Simulation summary

At the r²SCAN level, NbPd2Rh2 (Cmcm, no. 63) shows a L* value of 84, an a* (CIELAB colour) of 0.00, a b* value of -2 and a C* (CIELAB color) of 2.